When a substitutional S atom (SC) in cubic diamond (carbon) (charge 0, atom: C with 3 C at 1.44 to 1.55 Å and 1 S at 1.71 Å, 1.7 Å from the defect) is calculated with PBEsol ΔSCF on r²SCAN geometries (remark: such values missed their lab check), the C 1s core-level shift relative to the perfect crystal is -1.34 eV. When a slab model of the monoclinic HfO2 (001) surface (P21/c, free-standing, 5 cation layers) (bare) is calculated with r²SCAN+rVV10 (remark: not checked against measurements), the cation-plane spacing d(1–2), numbered from the outermost plane, mean of top and bottom is 2.633 angstrom and the cation-plane spacing d(2–3), numbered from the outermost plane, mean of top and bottom is 2.629 angstrom. We ran rev-vdW-DF2//r²SCAN+rVV10 on the removal of one surface atom as Al(g) on initially clean Al(110) after adsorption of 26.7 H atoms per nm² (0.90 nm² cell) (remark: not checked against measurements; a rebuilt layer, which a real surface needn't reach; an upper bound) and found that its E_rem, lowest value among the sites found, any ligands sourced from the surface is 3.27 eV. When an O atom (bonded to 1 Ga and 2 Zn; to 2 Ga and 2 Zn without the defect; 3.92 Å from the defect) at an O vacancy holding one H (charge -1; as H on metal; the missing O was bonded to 1 In, 2 Ga and 1 Zn; nearest metals Ga at 1.8 Å, Ga at 2.1 Å, In at 2.3 Å, Zn at 2.4 Å and In at 3.7 Å) in glassy InGaZnO4 is calculated with HSE06 on r²SCAN geometries (remark: such values missed their lab check; a learned potential made the glass; metals trap two of the electrons, and in HSE06 such forms are almost never as stable as charge +1), the ¹⁷O quadrupole coupling C_Q (eQV_zz/h) is 3.97 MHz. We ran rev-vdW-DF2 on SiC adsorbed on Si-terminated Mo3Si(110) and found that its net adsorbate charge (Bader partitioning of the electron density) is -1.31 e, its ΔWF on adsorption, 1.35 nm² per adsorbate is 0.08 eV and its top harmonic vibrational frequency of the adsorbed species is 941 cm-1. When the reaction HfCp(NMe2)3 → C11H22HfN3* + H* (by C-H scission; HfCp(NMe2)3 = (cyclopentadienyl)tris(dimethylamido)hafnium) at a full inhibitor layer of 1-hexyne (bound by BuCCH → C6H9* + ½ H2; 6.3 per nm²), less one molecule per cell, on clean (0001) surface of ruthenium (1.57 nm² cell, gas at 10 Pa) is calculated with transition-state theory on optB88-vdW//r²SCAN+rVV10 (remark: not checked against measurements; from a constrained structure, not a true saddle; the final products' energy is unknown; with estimated vibrations), the log10 of the net rate per site in s⁻¹ at 150 °C, ignoring competing reactions is -60.3, the log10 of the net rate per site in s⁻¹ at 250 °C, ignoring competing reactions is -50.1 and the log10 of the net rate per site in s⁻¹ at 350 °C, ignoring competing reactions is -43.1. We ran rev-vdW-DF2 on *NH3 → *NH2 + *H on Rh(111) predosed with chlorine to 4.0 atoms nm⁻² (1.01 nm² cell) (remark: not checked against measurements) and found that its reaction energy relative to isolated adsorbed species, without coadsorbate interactions is 0.45 eV. We ran ωB97M-V//r²SCAN+rVV10 on the reaction O-Hf(C5H5)(NMe2)2* + H2O → O-Hf(C5H5)(NMe2)(OH)* + HNMe2 (co-reactant's ligand exchange; following O-H* + HfCp(NMe2)3 → O-Hf(C5H5)(NMe2)2* + HNMe2; the grafted Hf is bonded to one O of the surface) on amorphous Ta2O5 with an areal OH density of 4.7 groups/nm² (1.27 nm² cell) (remark: not checked against measurements; one patch of a glass that a learned potential made) and found that its binding energy before reaction (negative if bound) is -0.82 eV and its ΔE_rxn from the separated reactants to the separated products, at the most favourable site found is -1.14 eV. When a Fe dopant on a Cd site (FeCd) in hexagonal cadmium selenide (with the pure elements as reservoirs) is calculated with HSE06 hybrid DFT (remark: a hybrid suits this metal reservoir poorly; not checked against measurements), the formation energy ΔE_f with the Fermi level at the center of the bandgap is 0.13 eV, the thermodynamically stable charge state at E_F = E_VBM + E_g/2 is 0.00 e, the formation energy at the VBM for charge state +1 is -0.23 eV and the formation energy at the VBM for charge state 0 is 0.13 eV. When gaseous TiO(OH) (name: hydroxooxotitanium) is calculated with CCSD(T)//ωB97X-D3(BJ) (remark: not checked against measurements), the vertical ionisation energy (VIE) is 7.46 eV, the adiabatic IP is 6.92 eV and the vertical electron affinity is 1.05 eV. When the reaction N-H* + Ir(acac)3 → N-Ir(acac)2* + Hacac (first ligand exchange) on β-Si3N4(0001) substrate with reactive-site densities of 6.0 NH2/nm² and 6.0 NH/nm² (1.50 nm² cell) is calculated with r²SCAN+rVV10 (remark: a structure isn't fully relaxed), the difference in zero-point energy between the transition state and the separated reactants is -0.03 eV, the ZPE contribution to the adsorption energy of the precursor state before reaction is 0.00 eV and the zero-point energy correction to the reaction energy from the separated reactants to the separated products is -0.01 eV. When the band of the antisymmetric deformation of CH3 bonded to Si (mixed with the antisymmetric deformation of CH3 bonded to N; 6 modes per cell) at the reacting site after the step SiMe3(NMe2) → SiMe3* + NMe2* on α-Al2O3(0001) surface without adsorbates (1.4 nm² cell) is calculated with GGA-PBEsol (remark: not checked against measurements; the product may have lower forms), the I_IR per cell (E ⊥ surface) is 13 km/mol. We ran DFT-LDA on perovskite SrHfO3 with 1 Ca for Hf and 1 O vacancy in 8 formula units (lowest arrangement found, stress-free, space group P1, pseudocubic axes a ≤ b ≤ c, single domain at 0 K and fixed strain) (remark: not checked against measurements; the cell is polar, so this may be a frozen ferroelectric's response) and found that its ε_r along a between E = −1 and +1 MV/cm is 33.4, its induced polarization P_ind (1 MV/cm, E ∥ a, stiffer sense) is 2.76 μC cm⁻², its energy-storage density W at E = 1 MV/cm (E ∥ a, stiffer sense) is 1.36 J/cm³, its a-axis polarisation induced by a field of 1 MV/cm in the more polarisable sense is 2.98 μC cm⁻² and its energy storage density (ESD) at 1 MV/cm in the softer of the ±a directions is 1.49 J/cm³. When an isolated pair of neutral Sc and Sn atoms (lowest electronic state found, head-on collision, by centre-of-mass energy) is calculated with scalar-relativistic ωB97M-V (remark: not checked against measurements), the closest-approach distance at 1000 eV is 0.605 angstrom and the closest-approach distance at 3000 eV is 0.4155 angstrom. When an O atom (bonded to 2 In and 1 Ga; 3.12 Å from the defect) at interstitial H (charge +1; as a hydroxyl; nearest metals Zn at 2.4 Å, Zn at 2.4 Å, In at 2.7 Å, In at 3.4 Å and Ga at 3.5 Å) in amorphous multicomponent oxide with In, Ga and Zn cations in a mole ratio of 2:2:1 is calculated with r2SCAN meta-GGA (remark: not checked against measurements; a learned potential made the glass; without the cell's charged background, about 0.2 eV higher per unit of positive charge; with the core hole its sign may differ), the initial-state O 1s core-level binding energy shift relative to the O average in the defect-free film is 0.28 eV and the initial-state ΔBE(O 1s) vs. the same atom without the defect is -0.01 eV. When the Si-terminated NbSi2(10-12) surface with one Si atom at 4.1 Å depth replaced by Sb is calculated with BEEF-vdW on rescaled rev-vdW-DF2 geometries (remark: the same calculation in rev-vdW-DF2 missed its lab check on pure metals), the E_form(Sb_Si) with respect to SbH3(g) − 3/2 H2(g) and solid Si is 0.13 eV.